Simulation summary

ordered Sr$_{0.2}$Ca$_{0.8}$Mg [P4/mmm] by r2SCAN meta-GGA => plasma frequency 5.09 eV, rms Fermi velocity 6.36 ×10⁵ m/s, resistivity times mean free path 12.9 ×10⁻¹⁶ Ω m², lowest plasma frequency 4.89 eV, highest plasma frequency 5.18 eV, resistivity times mean free path along best axis 12.5 ×10⁻¹⁶ Ω m²